Crystal, Case, Method, Remark, Result
adsorbate-free Mo(110), "Si atom (bonded to N and 3 C; one of 2 alike) of intact adsorbed SiMe3(NHSiMe3), adsorbate coverage of 0.89 per nm²", PBEsol ΔSCF on r2SCAN+rVV10 geometries, not checked against measurements; the hole is probably overscreened in this small cell, "core-level Si 2p3/2 binding-energy shift (relative to Si bonded to N and 3 C in gaseous SiMe3(NHSiMe3), after adding the adsorbate-free surface's work function) 0.00 eV"
gas-phase reaction Sr(iPrCp)2 → Sr(iPrCp) + iPrCp, -, a collision-limit estimate on ωB97M-V//PBE0-D3(BJ), not checked against measurements, log10 of an upper bound on the high-pressure rate constant in s⁻¹ at 200 °C -21.4; log10 of an upper bound on the high-pressure rate constant in s⁻¹ at 300 °C -14.0; log10 of an upper bound on the high-pressure rate constant in s⁻¹ at 400 °C -8.8